Crystal & System & Theory & Remark & Result \\
\hline
amorphous In-Zn oxide (In:Zn = 5:1) & In atom (neighbours O at 2.14, 2.15, 2.19, 2.20, 2.25 and 2.32 Å; nearest metal In at 3.27 Å; 2.37 Å from the defect) at interstitial H (charge +1; as a hydroxyl; nearest metals Zn at 2.3 Å, In at 2.4 Å, In at 2.4 Å, In at 2.6 Å and In at 3.7 Å) & r²SCAN & not checked against measurements; a learned potential made the glass; without the cell's charged background, about 0.2 eV higher per unit of positive charge; with the core hole its sign may differ & initial-state In 1s binding-energy shift (relative to its element's mean in the defect-free film) 0.08 eV; initial-state In 1s binding-energy shift (relative to the same atom without the defect) 0.41 eV \\
the reaction 2 WOCl4(g) + 6 HI(g) → W(s) + WO2Cl2(g) + 3 I2(g) + 6 HCl(g) & - & rev-vdW-DF2 & this method missed its lab check, putting depositions too far uphill & electronic reaction energy 1.93 eV; reaction free energy with each gas at 1 bar (200 °C) 0.78 eV; reaction free energy with each gas at 1 bar (300 °C) 0.52 eV; reaction free energy with each gas at 1 bar (400 °C) 0.27 eV \\
gas-phase formation of Si(NH₂)₄ and CH₄ from Si(CH₃)(NH₂)₃ and NH₃ by protonolysis & - & r²SCAN-D4//ωB97X-D3(BJ) & - & reaction enthalpy at 298 K -74.4 kJ/mol \\
Cu(dmap)2 adsorbed on Al-terminated θ-CuAl2(001) precovered with 2.7 CH3CH(CH2)CH3 per nm² & 1.83 nm² cell, dmap: 1-dimethylamino-2-propoxide & optB88-vdW//rev-vdW-DF2 & the same calculation in rev-vdW-DF2 missed its lab check on clean surfaces; the surface itself rearranges; the layer rearranges into a higher form than its reference, and a lower one may exist; a bond is so stretched that an adsorbate may be little more than its pieces; the search may have missed a lower arrangement of the layer; the clean surface was searched harder than the layer; it binds differently on the clean surface & change in adsorption energy from the clean surface (positive if weaker) 0.47 eV \\
a-Si:H with 10 at.% H (H₁₂Si₁₀₈ model) & reaction Si-H + CH3OH → Si-OCH3 + H2 of one molecule with one Si-H bond, low-product site with a 1.49 Å Si–H bond, target Si bound to 1 H and 3 Si, leaving H bound to 1 Si & PBE0-D3(BJ) on r²SCAN+rVV10 geometries & the same calculation in r2SCAN+rVV10 missed its lab check on reaction energies; a learned potential made the glass; some cells of the glass have a lower form & reaction energy (from the free gas and the empty glass, with the by-product removed to the gas, negative if favourable) -0.70 eV \\
regular Si-Ge bond near the interface of SiO2 on Ge(001) & 0.2 Å into the amorphous SiO2 from interface 2, total charge +1, reaction: Si-H-Ge → Si-Ge + H on a nearby anion & HSE & one path at one site in one model; an end point may not be fully relaxed; the path dips below its end; the products have a lower arrangement; not checked against measurements & reaction energy (final less initial state) 0.33 eV \\
diffusion of B along the (101̄3)[12̄10] symmetric tilt GB in hcp Ru & - & GGA-PBEsol & the same calculation in r2SCAN missed its lab check & segregation energy from its most stable site in bulk Ru (negative if bound) -2.07 eV \\
gaseous AsH(NEt2)2 & name: bis(diethylamino)arsine & G0W0@ωB97X-D3(BJ)//ωB97X-D3(BJ) & - & binding energy of occupied level 7 (counted from the highest, with levels of like energy grouped) 12.6 eV; binding energy of occupied level 8 (counted from the highest, with levels of like energy grouped) 12.6 eV; binding energy of occupied level 9 (counted from the highest, with levels of like energy grouped) 13.1 eV; binding energy of occupied level 10 (counted from the highest, with levels of like energy grouped) 13.4 eV; binding energy of occupied level 11 (counted from the highest, with levels of like energy grouped) 14.2 eV; binding energy of occupied level 12 (counted from the highest, with levels of like energy grouped) 14.4 eV \\